Compound; Case; Functional; Remark; Result
diffusion of subsurface O toward the stepped Ir(211) surface; 5.5 O/nm² adlayer (4/cell), weakest-bound atom, 2.15–4.3 Å deep → subsurface ≤ 2.15 Å deep, most stable site of each range, rest on the surface; r²SCAN+rVV10 + harmonic transition-state theory on rescaled rev-vdW-DF2 geometries and vibrations; not checked against measurements; "log10 of the rate coefficient in 1/s at 200 °C -11.0; log10 of the rate coefficient in 1/s at 300 °C -6.7; log10 of the rate coefficient in 1/s at 400 °C -3.8"
amorphous Si4O5N2 network; reaction Si-O + HBr → Si-Br + H-O of one molecule with one Si-O bond, for one representative 1.64 Å Si–O bond, attacked Si coordinated by 3 O and 1 N, leaving O by 2 Si, Si–O–Si angle 117°; transition-state theory on r²SCAN+rVV10; "not checked against measurements; a learned potential made the glass; may be several orders of magnitude too high; rough, as the saddle's unstable mode wasn't resolved; no tunnelling or back reaction"; "log₁₀ k (k in s⁻¹, from the reactant complex, 25 °C) -5.4; log10(r/s⁻¹) for the per-bond rate r at 25 °C and an equilibrium gas pressure of 1 bar -36.6"
outward diffusion of H at the Si-terminated ZrSi2(021) surface; axes c < a < b, 1.6 H atoms/nm², from its most stable site up to 2.58 Å deep to that on the surface, no tunneling; BEEF-vdW + harmonic transition-state theory on rescaled rev-vdW-DF2 geometries and vibrations; "not checked against measurements; almost no barrier, so only a formal rate"; "log10 of the rate coefficient in 1/s at 200 °C 13.0; log10 of the rate coefficient in 1/s at 300 °C 13.0; log10 of the rate coefficient in 1/s at 400 °C 13.0"
amorphous ZnSnO3; reaction Zn-O + H2 → Zn-H + H-O of one molecule with one Zn-O bond, at one 1.99 Å bond picked as typical, with the attacked Zn bonded to 4 O, and the leaving O to 4 Zn at angles of 90°, 109° and 113° to the bond; transition-state theory on r²SCAN+rVV10; "not checked against measurements; a learned potential made the glass; other bonds change too; the search is unsure in glasses with a metal; reducing the cations instead may be far more favourable; includes the molecule's move from another atom, where it may react more easily; a higher saddle may lie on the way; no tunnelling or back reaction"; "log₁₀ k (k in s⁻¹, from the reactant complex, 400 °C) 9.7; log₁₀ k (k in s⁻¹, from the reactant complex, 900 °C) 11.2"
near-surface F out-diffusion in W(110); 6 F adatoms per cell (10.5 nm⁻²), the most weakly bound one resurfacing from its preferred site at most 2.15 Å deep to its preferred surface site while the rest remain adsorbed; BEEF-vdW + harmonic transition-state theory on rescaled rev-vdW-DF2 geometries and vibrations; "not checked against measurements; the saddle leads to a state with another adatom moved"; "log10 of the rate coefficient in 1/s at 200 °C 11.9; log10 of the rate coefficient in 1/s at 300 °C 12.1; log10 of the rate coefficient in 1/s at 400 °C 12.2"